First-principles data

Within HSE06+D3(BJ), a Se vacancy with added 2 H near the interface of amorphous HfO2 on monolayer WSe2 (1.6 Å into the monolayer WSe2 from interface 1) (remark: one site in one model; this method missed its lab check) is found to have a thermodynamic charge transition level ε(+2/+1) relative to the valence band maximum of monolayer WSe₂ of 0.36 eV, a thermodynamic charge transition level ε(+1/0) relative to the valence band maximum of monolayer WSe₂ of 0.65 eV and a thermodynamic charge transition level ε(0/-1) relative to the valence band maximum of monolayer WSe₂ of 1.10 eV.